Q: What does r2SCAN+rVV10 give for PbSnCl2 (space group R-3m, rhombohedral)?
A: The theoretical density is 3.93 g/cc, the formation energy with respect to competing phases is 518 meV atom⁻¹, the cohesive energy Ec is 2.88 eV/atom and the electronic DOS g(EF) is 0.07 per eV per atom.

Task: estimate the r2SCAN+rVV10 result for CsZr2Se4 (space group P21/m).
Answer: theoretical density 4.79 g/cc, formation energy with respect to competing phases -29 meV atom⁻¹, cohesive energy Ec 5.02 eV/atom and electronic DOS g(EF) 0.37 per eV per atom

Task: estimate the r2SCAN+rVV10 result for Ra2P2Se6 (space group R-3m, rhombohedral).
Answer: theoretical density 5.64 g/cc, formation energy with respect to competing phases 23 meV atom⁻¹ and cohesive energy Ec 3.83 eV/atom

Task: estimate the r2SCAN+rVV10 result for Sr2Cd2P2Te (space group R-3m, rhombohedral).
Answer: theoretical density 5.15 g/cc and cohesive energy Ec 3.40 eV/atom

Task: estimate the r2SCAN+rVV10 result for Na5CaSnSb (space group P-6m2, hexagonal).
Answer: theoretical density 2.72 g/cc, formation energy with respect to competing phases 28 meV atom⁻¹ and cohesive energy Ec 2.23 eV/atom

Q: What does DFT (r2SCAN) give for LiDyIn2Cl6 (space group R3, rhombohedral)?
A: The theoretical density is 3.73 g/cc.

Task: estimate the DFT (r2SCAN) result for NaCu4As2 (space group R-3m, rhombohedral).
Answer: theoretical density 6.26 g/cc, formation energy with respect to competing phases 2 meV atom⁻¹, cohesive energy Ec 3.39 eV/atom and electronic DOS g(EF) 0.28 per eV per atom

Task: estimate the DFT (r2SCAN) result for Ti3N (space group P6_322, hexagonal).
Answer: theoretical density 4.72 g/cc, formation energy with respect to competing phases 13 meV atom⁻¹ and electronic DOS g(EF) 0.36 per eV per atom

Q: What does r2SCAN+rVV10 give for BaMgIn3 (space group I-4m2)?
A: The theoretical density is 5.80 g/cc, the formation energy with respect to competing phases is -14 meV atom⁻¹, the cohesive energy Ec is 2.90 eV/atom and the electronic DOS g(EF) is 0.31 per eV per atom.

Q: What does DFT (r2SCAN) give for Ca3Co4Ge4 (space group I-43m, cubic)?
A: The theoretical density is 5.58 g/cc, the cohesive energy Ec is 4.13 eV/atom and the electronic DOS g(EF) is 0.522 per eV per atom.

Q: What does DFT (r2SCAN) give for ZnTe?
A: The theoretical density is 5.61 g/cc, the formation energy with respect to competing phases is -402 meV atom⁻¹ and the cohesive energy Ec is 2.44 eV/atom.
Experiment gives it a density of 5.7 g/cm³ (300 K) and a cohesive energy of 109 kcal/mol (ZnS type, atomization enthalpy at 298 K, thermochemical cycle).

Task: estimate the DFT (r2SCAN) result for PbS (space group P6_3/mmc, hexagonal).
Answer: theoretical density 7.36 g/cc and cohesive energy Ec 3.49 eV/atom
In experiments on PbS (Fm-3m), the cohesive energy is 137 kcal/mol. In experiments on PbS (cubic, Fm-3m), the density is 7.6 g/cm³ (298 K).